Computed values

PBEsol predicts that Ag₂FeCuAs₂O₈ [P-4, tetragonal] has a formation energy of -0.85 eV/atom.